First-principles data

With r²SCAN, we obtain for trigonal NiZn₂ (P-3m1, no. 164) a bulk modulus K of 145 GPa.
Calculations on rhombohedral Ca₄Ag₄BAs₃S₁₂ (R3, no. 146) with r²SCAN yield a bulk modulus K of 32 GPa.
Calculations on orthorhombic Ba₃Co₄Al₁₇ (Cmmm, no. 65) with r²SCAN yield a bulk modulus K of 69 GPa.
With r²SCAN, we obtain for hexagonal U₂Ti (P6/mmm, no. 191) a bulk modulus K of 138 GPa.
With r²SCAN, we obtain for monoclinic LaP₂O₂N₃ (P2₁/c, no. 14) a bulk modulus K of 143 GPa.
With r²SCAN, we obtain for monoclinic LiTi₃O₄ (C2/m, no. 12) a bulk modulus K of 214 GPa.
With r²SCAN+rVV10, we obtain for hexagonal CaMgTeSe (P6₃mc, no. 186) a bulk modulus K of 52 GPa.
With r²SCAN, we obtain for CsCl-type RuGa a bulk modulus K of 227 GPa.
Calculations on Sr3PtZr2O9 (P21/c) with r²SCAN yield a bulk modulus K of 170 GPa.
With r²SCAN, we obtain for orthorhombic NdNi₄B (Imma, no. 74) a bulk modulus K of 165 GPa.
With r²SCAN, we obtain for monoclinic Sr₂₆Zn₁₂HfO₄₀ (Cm, no. 8) a bulk modulus K of 92 GPa.
Calculations on trigonal Sc₃V₆C₈ (P31m, no. 157) with r²SCAN yield a bulk modulus K of 219 GPa.
Calculations on Si4ON4H2 (Cmc21) with r²SCAN+D4 yield a bulk modulus K of 57 GPa.
Calculations on orthorhombic Ta₂Si₃As (Cmcm, no. 63) with r²SCAN yield a bulk modulus K of 172 GPa.
Calculations on Ge7Si3O20 (Cmmm) with r²SCAN yield a bulk modulus K of 269 GPa.
Calculations on tetragonal Ni₄ZnGa₃Pb (P4/nmm, no. 129) with GGA-PBEsol yield a bulk modulus K of 117 GPa.
Calculations on BaMgPd (P4/nmm) with GGA-PBEsol yield a bulk modulus K of 30 GPa.
With r²SCAN, we obtain for tetragonal Nb₆AgBi (P4/nmm, no. 129) a bulk modulus K of 88 GPa.
Calculations on TlNdP2S7 (P21/c) with r²SCAN+rVV10 yield a bulk modulus K of 30 GPa.
With r²SCAN, we obtain for Re6OsCN2 (P-6m2) a bulk modulus K of 420 GPa.
Calculations on tetragonal La₂HgO₂ (I4/mmm, no. 139) with r²SCAN yield a bulk modulus K of 63 GPa.
Calculations on tetragonal Na₁₆Hg₃Te₈ (I4/mmm, no. 139) with r²SCAN+rVV10 yield a bulk modulus K of 23 GPa.
With GGA-PBEsol, we obtain for hexagonal InGaO₃ a bulk modulus K of 186 GPa.
In the lab, KNbO3 (perovskite, Amm2) shows a bulk modulus of 138 GPa. Calculations on triclinic KNbO₃ (potassium niobate) (P-1, no. 2) with r²SCAN yield a bulk modulus K of 46 GPa.